| Compound | Space group | System | Functional | Remark | Result |
|---|---|---|---|---|---|
| Cd4HgS4Se | R3m | (11-20) surface, 4.2 Å film | HISS+SOC | - | calculated E_g 3.11 eV |
| Hf2S | P63/mmc | La substituting for Hf, 1 in 16 | vdW-DF-C09 | doubtful: it includes the strain energy of another functional's geometry | energy of substitution 1.49 eV |
| NaO2Cl | C2/c | (100) surface, 8.7 Å film | DFT-PBEsol | - | ionization potential 5.18 eV |
| monoclinic ClLaO2Pb | P21/m | (001)-oriented surface, 15.8 Å thick | WC | - | EA 2.12 eV |